## rhodium metal (Rh) [Fm-3m, No. 225], cleavage through a sheet of interstitial F in the (111) plane, F coverage 4.0 atoms nm⁻² or 1 per 4 primitive 1×1 cells, no net cell charge, cleavage through a 2.19 Å interlayer gap
DFT (r2SCAN) results
remark: not checked against measurements; r2SCAN probably overstates the clean faces' magnetism
change in relaxed work of separation per F atom (bulk-to-surface segregation energy, negative if embrittling): -5.27 eV
relative change in relaxed work of separation with respect to the pure crystal: -74.3 %
ideal work of separation to form two relaxed surfaces: 1.165 J/m²